Computed values

ScRh6P4 [P-6, No. 174], Ag dopant on a Rh site (Ag_{Rh}) (11-fold site), 1 of 18 replaced by PET-OMAD-S (machine-learned potential) (remark: doubtful) => energy of substitution 1.97 eV
rock-salt MgSe [Fm-3m], Nb substituting for Mg, 1 in 16 by r²SCAN => total spin magnetic moment of the cell 2.999 Bohr magnetons, largest local magnetic moment (spin contribution) 2.048 Bohr magnetons